Calculated properties

PW91 gives Pb₂SiGeO₈ (Pm) (remark: doubtful: it includes the strain energy of another functional's geometry) an enthalpy of mixing ΔH_mix from the Pmn21 end members PbSiO₄ and PbGeO₄ of 2.375 meV atom⁻¹.